First-principles data

| compound | space group | case | method | result | measured |
|---|---|---|---|---|---|
| zinc germanium nitride | R3m, No. 160 | neutral oxygen interstitial, under -0.8% of biaxial strain in the (0001) plane (on the ordered crystal's own axes), 28-atom cell | r2SCAN+rVV10 | calculated energy separation between the highest filled and lowest empty states 0.106 eV | - |
| rock-salt niobium carbide | - | (001) slab, 13.4 Å film | DFT-PBE | E$_{surf}$ 1.37 J/m2 | NbC (Fm-3m): mean surface energy 2.35 J/m² |
| cubic strontium titanate | - | neutral titanium-on-strontium antisite, 40-atom cell | DFT-PBE | total spin moment m$_s$ of the cell 1.998 Bohr magnetons; maximum spin magnetic moment on a single atom 1.577 Bohr magnetons | - |
| nickel arsenide | - | (11$\bar{2}$0) thin film, about 7 Å thick | DFT-PBEsol | electron work function 4.99 eV | - |